Computed values

Compound; Space group; System; Method; Result
Ba₃Lu₂O₆ (barium lutetium oxide); I4/mmm; -; DFT (PBEsol); average electron effective mass 1.14 m_0
ordered Hg₀.₈Cd₀.₂S; I4̄m2; -; DFT (PBEsol); min. optical phonon freq. at Γ (imag. as negative) 24.55 cm⁻¹
Ra₂ZrSnO₆ (radium zirconium tin oxide); Fm3̄m; -1% biaxial strain in the (001) plane; DFT (r2SCAN); "ΔE vs. the undeformed cell 2.986 meV per atom; average in-plane stress (σxx + σyy)/2 (tensile > 0) -3.283 GPa"
ScTiB₄ (scandium titanium boride); Immm; -; r2SCAN+SOC; volume per atom 9.2 Å^3/atom